crystal & system & functional & remark & lowest-energy removal cost among the sites examined, any ligands taken off the surface [eV] \\
\hline
H-passivated Ge(111) (one H per top Ge atom) in which 7.2 H/nm² have been swapped for Br & removal of one surface atom as GeBr4(g), 1.25 nm² cell & HSE06//r2SCAN+rVV10 & not checked against measurements; an upper bound & 4.48 \\
H-passivated 4H-SiC(0001), one H per surface Si, after H→Br exchange of 1.0 atoms per nm² & removal of one surface atom as SiBr(g), 0.98 nm² cell & r2SCAN+rVV10 & not checked against measurements; an upper bound; on the hexagonally stacked one of this polytype's two terraces & 9.44 \\